Computed values

Calculations on an adlayer of atomic N on Ni/Si-terminated NiSi(010) (axes b < a < c) (1.16 nm² cell) with harmonic free energies on r2SCAN+rVV10//rev-vdW-DF2 (remark: not checked against measurements; rough, and ignores reactions; a lower bound, as no denser layer was counted) yield an equilibrium surface density of the adlayer, 200 °C, 10 Pa N2 of 6.9 per nm², an equilibrium surface density of the adlayer, 300 °C, 10 Pa N2 of 6.9 per nm² and an equilibrium surface density of the adlayer, 400 °C, 10 Pa N2 of 6.9 per nm².